Calculated properties

r²SCAN gives polar orthorhombic (Pca21) ZrO2 with Ga on 6.25% of the cation sites and compensating vacancies on 1.56% of the O sites (stress-free, one quasi-random Zr30Ga2O63 cell) an average clamped static dielectric constant of 29.0, a clamped static relative permittivity along a (long axis) of 21.5, a static dielectric constant along b at fixed strain of 29.1 and a static relative permittivity εr along the polar c-axis at constant strain of 36.5.